Calculated properties

Within DD-RSH-CAM, a B interstitial (B_{i}) in hafnon (hafnium orthosilicate) (remark: a lower state may be missing; a charge may not be stable; this method missed its lab check on levels) is found to have an E_ZPL (hole capture, initial charge -2) of 7.07 eV, a relaxation energy E_rel (hole capture, initial charge -2) of 1.67 eV, an emission peak energy for radiative hole capture in charge state -2 of 5.40 eV and a photoluminescence linewidth at 300 K for recombination of a valence-band hole with the defect in charge state -2 of 0.86 eV.
an unsupported GaN(100) film (NaCl structure, Fm-3m, 8 cation layers) (uncovered surfaces) was studied in r2SCAN+rVV10 (remark: not checked against measurements), where its average net cation charge from Bader analysis in cation layer 1 from the surface, mean of both surfaces equals 1.67 e, its average net cation charge from Bader analysis in cation layer 2 from the surface, mean of both surfaces equals 1.71 e, its average net cation charge from Bader analysis in cation layer 3 from the surface, mean of both surfaces equals 1.74 e and its average net cation charge from Bader analysis in cation layer 4 from the surface, mean of both surfaces equals 1.73 e.
Within ωB97M-V//ωB97X-D3(BJ), the product complex of the gas-phase protolysis Ir(acac)(CO)2 + H2O2 → Ir(OOH)(CO)2 + Hacac (singlet; Hacac: acetylacetone (enol), acac: acetylacetonate) (remark: not checked against measurements) is found to have a H_rel (298 K, separated reactants as zero) of 31.6 kJ mol⁻¹.
the potassium–copper neutral-atom pair in isolation (energies in the center-of-mass system, collision at zero impact parameter, lowest state found) was studied in scalar-relativistic LDA (remark: not checked against measurements), where its r_min(E = 1000 eV) equals 0.507 Å and its r_min(E = 3000 eV) equals 0.3379 Å.
A C substitutional on O neighboring a N substitutional on O (C_{O}–N_{O}) in ordered Hf0.5Zr0.5O2 [Pc] (polar orthorhombic polymorph, Hf/Zr ordered in alternate (001) layers, net charge -1, O sites with coordination shells [2 × Hf at 2.12–2.24 Å + 2 × Zr at 2.15–2.26 Å] and [2 × Zr at 2.04–2.16 Å + 1 × Hf at 2.13 Å]) was studied in r2SCAN (remark: such values missed their lab check, which had only other elements), where its initial-state Zr 3d core-level binding energy shift relative to the pristine crystal for an atom 2.3 Å from the defect center equals -0.50 eV, its initial-state Zr 3d core-level binding energy shift relative to the pristine crystal for an atom 2.4 Å from the defect center equals -0.52 eV, its initial-state Zr 3d core-level binding energy shift relative to the pristine crystal for an atom 2.7 Å from the defect center equals -0.56 eV and its initial-state Zr 3d core-level binding energy shift relative to the pristine crystal for an atom 2.9 Å from the defect center equals -0.48 eV.
the gas-phase ion-pair formation e⁻ + La(iPrCp)2 → La(iPrCp)⁺ (rearranged) + iPrCp⁻ + e⁻ was studied in PBE0-D3(BJ)//ωB97X-D3(BJ) (remark: not checked against measurements), where its 0 K thermochemical limit for the reaction equals 7.07 eV.
A Sb substitutional on Si (Sb_{Si}) in 3C-silicon carbide [F-43m] (charge state +1, free-carrier scattering neglected, defect concentration 1 × 10²⁰ cm⁻³) was studied in r2SCAN + T-matrix and Boltzmann transport (remark: this method missed its lab check on dopants that give free carriers; the defect's scattering is probably a little low; may not be converged in the phonon mesh), where its lattice thermal conductivity κ_L at 300 K including only the force-constant perturbation of the defect equals 416 W/(m K).
Within PBE0-D3(BJ)//ωB97X-D3(BJ), the gas-phase dissociative ionization e⁻ + BH2(SMe) → BH(SMe)⁺ + H + 2 e⁻ (remark: not checked against measurements) is found to have a 0 K thermochemical limit for the reaction of 11.50 eV.
An Al substitutional on Zn neighboring an O interstitial (Al_{Zn}–O_{i}) in IGZO [P2/m] (Ga and Zn ordered in rows, charge -1, C1 symmetry, local vibrational mode: the 3rd highest of 5 found about its light atoms, mostly of atoms other than the defect's O and Al) was studied in r2SCAN (remark: its lab check passed, but had no case like this; further local modes may be missing), where its Δω_harm (¹⁶O → ¹⁸O at the defect O) equals -1.4 cm^-1.
Interstitial Pd in monoclinic ZrO2 [P21/c] (in the growth that favours it most, with chemical potentials relative to the elements of 0 eV for Pd) was studied in r2SCAN with HSE06 band edges (remark: a lower state may be missing; an unsure finite-size correction; not checked against measurements), where its formation energy (charge +4, Fermi level at VBM) equals -3.11 eV and its formation energy (charge +3, Fermi level at VBM) equals -2.66 eV.
Within HSE06, a C interstitial (C_{i}) in β-silicon nitride [P63/m] (spin state with total moment 1 μB for defect charge +1 and 2 μB for defect charge 0, metastable form of the defect at charge 0) (remark: such energies were too low in their lab check) is found to have a vertical optical transition energy for electron ionization at q = 0 of 4.19 eV and a vertical emission energy for radiative capture of a hole by the defect in charge state 0 of 1.58 eV.
Within PBEsol ΔSCF on r2SCAN+rVV10 geometries, a Ta atom (in C8H24N4Ta; bonded to 4 N, and to O of the surface) of reacted Ta(NMe2)5 (split into C8H24N4Ta (on O) and C2H6N (on Si)) on dried amorphous SiO2 substrate with exposed, strained silicon sites and 1.4 × 10¹⁴ free OH groups per cm² (coverage 0.69 × 10¹⁴ cm⁻²) (remark: its lab check passed, but had no case like this; one small patch, and a learned potential made the glass; the surface is metastable, as it has a lower form; its calibration, in a metal, may not carry over; other products may be lower; less sure for a transition metal in a compound) is found to have a Ta 4f7/2 core-level binding energy (CLBE, from the surface's pre-adsorption vacuum level, aligned to one measured peak) of 29.69 eV.
Within r2SCAN+rVV10//rev-vdW-DF2, the reaction BN(C(CH3)(NCH(CH3)2))(CH(CH3)2)* → iPr-amd* + B* on Co(0001) (iPr-amd: N,N'-diisopropylacetamidinate) (remark: not checked against measurements) is found to have a reaction energy E_rxn, non-interacting separate adsorbates of 1.42 eV.
ZnO with 66.7% cation-site Mg doping in the layered-hexagonal (h-BN-type) phase, layers held planar (in-plane lattice fixed to that of wurtzite (0001) at +2% biaxial strain, one Mg32Zn16O48 special quasirandom structure) was studied in LDA (remark: not checked against measurements), where its a equals 3.293 Å and its cell parameter c equals 4.365 Å.
A vacant S site neighboring a vacant S site (Va_{S}–Va_{S}) in zinc-blende ZnS [F-43m] (energetically preferred configuration in each charge state) was studied in HSE06 (remark: it may have changed its form; not checked against measurements), where its ΔE_f at -2% biaxial strain in the (001) plane, lowest-energy defect orientation, q = 0 equals -326 meV and its formation enthalpy change of the defect in charge state 0 with uniaxial loading along [110] to -1% strain, preferred orientation equals -120 meV.
the copper–germanium neutral-atom pair in isolation (lowest electronic state obtained, classical binary collision, repulsive part of the potential only, energy in the centre-of-mass frame) was studied in scalar-relativistic LDA (remark: not checked against measurements), where its MTCS at 100 eV equals 3.54 Å², its MTCS at 300 eV equals 2.29 Å², its MTCS at 1000 eV equals 1.24 Å² and its MTCS at 3000 eV equals 0.629 Å².
Within HSE06 on r2SCAN+rVV10 geometries, As in place of N at the 180° domain wall on (10-10) in wurtzite GaN (the zigzag inversion boundary IDB*, charge 0, one defect per 99 Å² of wall, wall moving held flat) (remark: not checked against measurements) is found to have an easier-direction activation barrier for a domain-wall step across the defect of 3.522 eV, an energy barrier for the DW to step through the point defect, hard direction of motion of 3.598 eV, an overall energy barrier for the domain wall to pass the defect, easier direction of 3.721 eV, an overall energy barrier for the domain wall to pass the defect, harder direction of 3.747 eV and a clean-wall barrier for an equal wall area of 3.425 eV.
Within rev-vdW-DF2, Rh on Pd's site in free-standing monolayer PdSe2 (pentagonal) (remark: a lower bound, as the guest's own compounds aren't counted; not checked against measurements) is found to have an E_f (q = 0, Se-rich, μ_Rh = μ(fcc Rh)) of 0.49 eV and an E_f (q = 0, Pd-rich, μ_Rh = μ(fcc Rh)) of 0.87 eV.
V_Al migration along the CsCl-type RhAl Σ3(111)[1-10] STGB was studied in PBEsol (remark: not checked against measurements), where its barrier height for diffusive migration along [1-10] equals 1.98 eV, its barrier height for diffusive migration along [11-2] equals 1.98 eV, its minimum migration barrier over directions, relative to the bulk value equals -0.17 eV and its migration barrier in the easiest direction minus the bulk's, plus the segregation energy equals -1.11 eV.
Within HSE06+rVV10 on r2SCAN+rVV10 geometries, a single Bi atom on free-standing graphene with a six-atom hole (one ring) (remark: the same calculation in r2SCAN+rVV10 missed its lab check) is found to have a binding energy at the most stable site, relative to the free atom (positive = bound) of 5.70 eV and a relative energy of the deepest site (zero: adatom on pristine sheet) of -5.51 eV.
Within HSE06+rVV10 on r2SCAN+rVV10 geometries, single Al adatom on a free-standing pristine 1T-PtS2 monolayer (remark: not checked against measurements) is found to have an activation energy for penetration of the sheet from its lowest-energy site of 2.87 eV.
Within r2SCAN+rVV10//rev-vdW-DF2, the reaction Al(acac)(CH3)* → Al(CH3)* + acac* on Al-terminated RuAl(100) (acac: acetylacetonate) (remark: the same calculation in rev-vdW-DF2 missed its lab check) is found to have a forward barrier E_a,fwd, referenced to the adsorbed reactant of 2.51 eV.
An In atom (bonded to 6 O; 3.58 Å from the defect) at an O vacancy holding two H (charge +2; as one H on metal and a hydroxyl; the missing O was bonded to 1 In, 1 Ga and 2 Zn; nearest metals Zn at 1.7 Å, Ga at 2.0 Å, Zn at 2.1 Å, In at 3.0 Å and Ga at 3.4 Å) in a-InGaZnO (In:Ga:Zn = 3:1:2) was studied in r2SCAN (remark: not checked against measurements; a learned potential made the glass; includes a lasting rearrangement of the glass; without the cell's charged background, about 0.2 eV higher per unit of positive charge; with the core hole its sign may differ), where its initial-state chemical shift of the In 1s binding energy from its mean in the defect-free film equals -0.16 eV and its initial-state In 1s core-level shift (CLS) from the same atom's binding energy in the pristine structure equals -0.06 eV.
Within CCSD(T)//ωB97X-D3(BJ), the gas-phase dissociative electron attachment e⁻ + GaMe(SMe) → Ga(SMe)⁻ + CH3 (remark: not checked against measurements) is found to have a 0 K thermochemical limit for the reaction of 0.83 eV.
Within TASK on r2SCAN geometries, 4H-SiC (P63mc) with Ga on 1.56% of the Si sites (7.6×10²⁰ cm⁻³) (periodic array of neutral dopants, site beside 4 C (hexagonal), at the undoped r2SCAN lattice, site symmetry 3m, no spin-orbit coupling) (remark: not checked against measurements; another form is close in energy, and other methods may prefer it) is found to have a dopant scattering strength for holes 0.14 eV from the band edge at scattering vector 0.59 Å⁻¹, as rms matrix element times cell volume of 110 eV Å³.
the elementary step CHNH2* + * → NH2* + CH* on Si-terminated CoSi2(111) was studied in rev-vdW-DF2 (remark: not checked against measurements), where its reaction energy E_rxn, non-interacting separate adsorbates equals -0.18 eV.
gaseous GeH2(OMe)2 (name: dimethoxygermane) was studied in binary-encounter-Bethe (BEB) theory on Hartree-Fock orbitals with an ωB97M-V threshold (remark: not checked against measurements), where its Maxwellian-averaged ionization rate coefficient at an electron temperature of 2 eV equals 2.1e-16 m³/s, its Maxwellian-averaged ionization rate coefficient at an electron temperature of 3 eV equals 1.9e-15 m³/s, its Maxwellian-averaged ionization rate coefficient at an electron temperature of 5 eV equals 1.3e-14 m³/s and its Maxwellian-averaged ionization rate coefficient at an electron temperature of 10 eV equals 7.7e-14 m³/s.
the gas-phase reaction PH2I → PH + HI was studied in r2SCAN-D4//PBE0-D3(BJ) (remark: not checked against measurements), where its enthalpy change of the reaction at 298 K equals 234.7 kJ mol⁻¹.
A C atom (bonded to 2 C and N; one of 2 alike) of intact adsorbed benzotriazole on bare NiSi(010), in the setting Pnma, whose b is the shortest axis (coverage 0.89 per nm²) was studied in RPBE ΔSCF on r2SCAN+rVV10 geometries (remark: its lab check passed, but had no case like this; the thin slab distorts; the surface is metastable, as it has a lower form), where its C 1s BE (vs. E_F, one-point calibration to experiment) equals 285.47 eV.
Within ωB97X-D3(BJ), the gas-phase silylation Co(tmeda)Cl2 + Si2H6 → Co(tmeda)(SiH3)Cl + SiH3Cl (tmeda: tetramethylethylenediamine) is found to have a newly formed Co–Si bond distance in product 1 of 2.40 Å, a Mayer bond order between the newly bonded Co and Si atoms in the first product of 0.90, a Hirshfeld atomic charge of cobalt in product 1 of 0.17 e, a Si–Cl internuclear separation for the new bond in the second-listed product of 2.05 Å, a Mayer bond order of the second product's new silicon–chlorine bond of 1.13 and a Hirshfeld (stockholder) charge on the second product's Si atom of 0.34 e.
a single Ru adatom on two layers of pseudomorphic Co on Cu(111) was studied in r2SCAN+rVV10 (remark: not checked against measurements; the added element's arrangement is assumed), where its minimum activation energy for surface diffusion by hopping equals 0.047 eV.
Within r2SCAN-D4//ωB97X-D3(BJ), the gas-phase oxidative addition IrCp(CO) + SiH2Cl2 → Ir(SiH2Cl)CpCl(CO) (remark: the same calculation in ωB97M-V missed its lab check on activation energies; a lower saddle may exist; strong spin-orbit coupling is left out) is found to have a H(TS) − H(separated reactants) at 298 K on the triplet (S = 1) surface of 8.3 kJ mol⁻¹.